Simulation summary

PBE0-D3(BJ)//ωB97X-D3(BJ) predicts that the gas-phase dissociative ionization e⁻ + Ga(SiH3)3 → Ga(SiH3)2⁺ + SiH3 + 2 e⁻ (remark: not checked against measurements) has a thermodynamic energy threshold E_thr at 0 K of 9.00 eV.
r2SCAN meta-GGA predicts that interstitial hydrogen in amorphous indium gallium zinc oxide (In:Ga:Zn = 3:1:2) (q = +1, O–H group with O–Zn = 1.94 Å, O–In = 2.13, 2.31 Å, H···O = 1.45 Å to the next O) (remark: a learned potential made the glass; this method's wavenumbers just missed their lab check) has an O-H stretching mode frequency (harmonic) of 2186 cm-1, an oxygen–hydrogen bond length of 1.046 Å and a Q_B(H) of 0.62 e.
DFT-LDA gives polar orthorhombic (Pca21) ZrO2 with La on 6.25% of the cation sites and H on 3.12% of the anion sites (stress-free, one quasi-random Zr30La2O62H2 cell) a mean strain-clamped static permittivity, electronic plus ionic of 24.7, a clamped static relative permittivity along a (long axis) of 21.3, a b-axis static k value at fixed strain of 26.4 and a polar-axis (c) static dielectric constant, strain-clamped of 26.5.
r²SCAN on HSE06 geometries predicts that the B interstitial in monoclinic HfO2 in P21/c, #14 (charge -2, spin 1/2, about C1 symmetry, nucleus: O with 3 Hf at 2.02 to 2.13 Å, 2.68 Å from the atom with the most spin) (remark: this charge is never the stable one; in a test radical the isotropic part was over 25% off the all-electron value) has a ¹⁷O isotropic hyperfine coupling constant of -14.8 MHz and an anisotropic part b of the ¹⁷O hyperfine interaction (A∥ = a_iso + 2b) of -4.66 MHz.
r²SCAN+rVV10 gives polar orthorhombic (Pca21) ZrO2 with Sc on 6.25% of the cation sites and Mo on 3.12% of the cation sites (stress-free, one quasi-random Zr29Sc2MoO64 cell, single domain, axis 1 the long one and 3 along the polarization as counted from fluorite) (remark: not checked against measurements) an elastic stiffness constant C11 of 341 GPa, an elastic stiffness constant C22 of 372 GPa, an elastic stiffness constant C33 of 364 GPa, an elastic stiffness constant C23 of 118 GPa, an elastic stiffness constant C13 of 95 GPa and an elastic stiffness constant C12 of 128 GPa.
LAK on r²SCAN geometries predicts that an O atom (bonded to 1 In, 1 Ga and 1 Zn; 3.66 Å from the defect) at interstitial H (charge +1; as a hydroxyl; nearest metals Zn at 2.4 Å, Ga at 2.4 Å, In at 2.4 Å, Ga at 2.8 Å and In at 2.8 Å) in a-InGaZnO (In:Ga:Zn = 1:2:1) (remark: such values missed their lab check; a learned potential made the glass) has a ¹⁷O quadrupole coupling C_Q (eQV_zz/h) of 3.65 MHz.
PBE0-D3(BJ)//ωB97X-D3(BJ) gives the gas-phase protolysis Ir(EtCp)(chd) + N2H4 → Ir(NH2NH)(chd) + EtCpH (EtCpH: 1-ethylcyclopentadiene, chd: 1,3-cyclohexadiene) (remark: the same calculation in ωB97M-V missed its lab check on transition metals' reaction enthalpies) a Δ_rH(298 K) of 157.5 kJ/mol.
DD-PBE0 on HSE06 geometries gives P substituting for Si neighboring the H interstitial in β-Si3N4 (charge -1, spin 1/2, about C1 symmetry, nucleus: N with 2 Si at 1.74 Å and 1 P at 1.76 Å, 1.76 Å from the atom with the most spin) (remark: this charge is never the stable one) an isotropic ¹⁴N hfcc of 0.95 MHz, an axial part b of the ¹⁴N hyperfine interaction (A∥ = a_iso + 2b) of 2.64 MHz, a ¹⁴N NQCC of -2.85 MHz and a net spin within the atom's Voronoi cell of 0.057 electrons.
RPBE//rev-vdW-DF2 gives the surface reaction CCHCHCCCHO* + O* ⟶ CCHCHCCCO* + OH* on the Mo(111) slab a ΔE‡ from the separately adsorbed reactants of 1.18 eV.
r²SCAN+rVV10 gives the reaction Al(PMe3)* + 3 F* → Al vacancy + AlF3(PMe3)(g) at a top Al atom (originally bonded to 2 O and 2 F) on non-crystalline Al2O3 with 7.2 F atoms per square nanometre (A = 1.11 nm² per surface cell) (remark: not checked against measurements; one patch of a glass that a learned potential made; the surface is metastable, as it has a lower form) an etch product desorption energy of 3.31 eV.
detailed balance with unit sticking on optB88-vdW//rev-vdW-DF2 gives CH2CO_ads on iridium (211) (remark: the same calculation in rev-vdW-DF2 missed its lab check on binding energies) a log10(k_d/s⁻¹) for desorption at 200 °C of -5.6, a log10(k_d/s⁻¹) for desorption at 300 °C of -1.8 and a log10(k_d/s⁻¹) for desorption at 400 °C of 0.9.
ωB97M-V/SMD//B3LYP-D4 with no outer waters gives the neutral complex [Zr(NH2O)(OH)3(H2O)2] in water (distorted pentagonal bipyramidal, singlet, ligand bound by 1 O on N and 1 amine N; ligand, in any protonation state: hydroxylamine) an E(HOMO) of -9.756 eV, a LUMO energy (may be a diffuse state) of 0.588 eV, a ΔG_solv (implicit solvent) of -179.7 kJ/mol and a molecular electric dipole moment of 12.67 D.